At the r²SCAN level, SrScS2Cl in C2/m, No. 12 shows an avg. NN distance at the Sc site (5 neighbors) of 2.581 angstrom.